formula & space group & case & functional & remark & result \\
\hline
W$_{2}$S$_{3}$Se & Cm & at a pressure of 4 GPa & PBE+D3(BJ) & - & calculated band gap 0.66 eV \\
MoTiN$_{2}$ & P-3m1 & with the lattice vectors of ZrMoN$_{2}$ & rev-vdW-DF2 & doubtful & electronic density of states near the Fermi level (within about 0.2 eV) 0.332 states/eV per atom \\
ZrWC & P3m1 & - & PBEsol & - & crystallographic density D$_{x}$ 11.26 g cm⁻³; mean NN distance 2.178 angstrom; lattice parameter along the a axis 3.115 angstrom; lattice constant c 5.039 angstrom; Zr-site bond length averaged over the 3 nearest neighbours 2.266 angstrom \\
MoSeTe & P-3m1 & +1.5% biaxial strain in (0001), no Poisson relaxation & rev-vdW-DF2 & - & calculated band gap 0.42 eV \\
Ru2PS2Br & P21 & - & r2SCAN+SOC & doubtful: it includes the strain energy of another functional's geometry & ΔE$_{f}$ -0.48 eV/atom \\
ZnMg$_{3}$O$_{4}$ & Pm-3m & - & HSE06@PBE & - & calculated band gap 4.00 eV \\
PbF$_{2}$ & P2$_{1}$2$_{1}$2$_{1}$ & +4.5% shear, axes [100] and [010] & PBEsol & - & ΔE vs. the undeformed cell 4.469 meV per atom; shearing stress 1.805 GPa \\
MoTi$_{3}$Si$_{2}$C$_{6}$ & C2 & - & SevenNet-0 (machine-learned potential) & - & V/N 12.1 Å³/atom \\